DFT results

Compound, Case, Functional, Remark, Result
"substrate-free ZrO2 film 3 cation layers thick, cut parallel to the (112) plane of the tetragonal P42/nmc crystal", "indexed on a 3.6 × 3.6 × 5.2 Å cell, bare, held to its symmetry", r2SCAN+rVV10, this method missed its lab check; keeps its phase only while its symmetry is held, "cation interlayer relaxation Δd_1,2 vs. bulk (counted from the surface inward, top and bottom averaged) -6.3 %"
vacuum-separated HfO2 (010) slab containing 2 cation planes and constructed from the non-centrosymmetric orthorhombic structure (space group Pca2_1), "polar axis c, bare", r2SCAN+rVV10, this method missed its lab check, "cation interlayer relaxation Δd_1,2 vs. bulk (counted from the surface inward, top and bottom averaged) -8.4 %"
free-standing (110) film of 10 cation layers cut from zinc blende (F-43m) AlN, "indexed on a 4.4 × 4.4 × 4.4 Å cell, bare", r2SCAN+rVV10, this method missed its lab check, "cation interlayer relaxation Δd_1,2 vs. bulk (counted from the surface inward, top and bottom averaged) -15.5 %; cation interlayer relaxation Δd_2,3 vs. bulk (counted from the surface inward, top and bottom averaged) 3.9 %; cation interlayer relaxation Δd_3,4 vs. bulk (counted from the surface inward, top and bottom averaged) -1.1 %; cation interlayer relaxation Δd_4,5 vs. bulk (counted from the surface inward, top and bottom averaged) 0.4 %; cation interlayer relaxation Δd_5,6 vs. bulk (counted from the surface inward, top and bottom averaged) -0.2 %"
a free-standing (-111) film of 5 cation layers cut from monoclinic (P21/c) Hf0.5Zr0.5O2, "Hf and Zr in alternate planes, with 1 HF taken up on each face per 44 Å² cell", r2SCAN+rVV10, not checked against measurements; sensitive to the arrangement of H, "cation interlayer relaxation Δd_1,2 vs. bulk (counted from the higher-E_vac surface) -0.8 %; cation interlayer relaxation Δd_2,3 vs. bulk (counted from the higher-E_vac surface) -0.1 %; cation interlayer relaxation Δd_3,4 vs. bulk (counted from the higher-E_vac surface) -0.1 %; cation interlayer relaxation Δd_4,5 vs. bulk (counted from the higher-E_vac surface) -0.5 %"
isolated TiO2(100) slab of 2 cation planes built from the α-PbO2-like Pbcn phase, "indexed on a 4.5 × 5.5 × 4.9 Å cell, bare", r2SCAN+rVV10, "this method missed its lab check; the film left that phase as it relaxed, and what it became depends on the search", "cation interlayer relaxation Δd_1,2 vs. bulk (counted from the surface inward, top and bottom averaged) -4.1 %"
a free-standing (100) film of 7 cation layers cut from rock salt (Fm-3m) MgO, "3×3 cell, bare", r2SCAN+rVV10, this method missed its lab check, "cation interlayer relaxation Δd_1,2 vs. bulk (counted from the surface inward, top and bottom averaged) -1.0 %; cation interlayer relaxation Δd_2,3 vs. bulk (counted from the surface inward, top and bottom averaged) 0.3 %; cation interlayer relaxation Δd_3,4 vs. bulk (counted from the surface inward, top and bottom averaged) 0.1 %"
"free-standing wz-ZnO(0001) (bulk space group P6_3mc, thickness of 4 cation layers)", "2×2 cell, with 2 × (OH⁻ added on the positive face and H⁺ added on the negative face) per 36 Å² cell", r2SCAN+rVV10, not checked against measurements, "(d_1,2 − d_bulk)/d_bulk for cation planes numbered from the +P face 0.9 %; (d_2,3 − d_bulk)/d_bulk for cation planes numbered from the +P face 0.0 %; (d_3,4 − d_bulk)/d_bulk for cation planes numbered from the +P face 0.5 %"
"freestanding Ga2O3 membrane with (010) faces and 10 cation layers, taken from the β polymorph (C2/m)", "indexed on a 12.2 × 3.0 × 5.8 Å cell, with 2 H2O taken up on each face per 69 Å² cell", r2SCAN+rVV10, not checked against measurements, "cation interlayer relaxation Δd_1,2 vs. bulk (counted from the surface inward, top and bottom averaged) 2.9 %; cation interlayer relaxation Δd_2,3 vs. bulk (counted from the surface inward, top and bottom averaged) -2.2 %; cation interlayer relaxation Δd_3,4 vs. bulk (counted from the surface inward, top and bottom averaged) 1.8 %; cation interlayer relaxation Δd_4,5 vs. bulk (counted from the surface inward, top and bottom averaged) -1.2 %; cation interlayer relaxation Δd_5,6 vs. bulk (counted from the surface inward, top and bottom averaged) 1.0 %"
"theta-Al2O3 (001) slab model (space group C2/m, 6 cation layers, no substrate)", "indexed on a 11.8 × 2.9 × 5.6 Å cell, 2×1 cell, with 1 × (O added as a peroxide) on each face per 34 Å² cell", r2SCAN+rVV10, not checked against measurements, "cation interlayer relaxation Δd_1,2 vs. bulk (counted from the surface inward, top and bottom averaged) 1.6 %; cation interlayer relaxation Δd_2,3 vs. bulk (counted from the surface inward, top and bottom averaged) 0.0 %; cation interlayer relaxation Δd_3,4 vs. bulk (counted from the surface inward, top and bottom averaged) -0.2 %"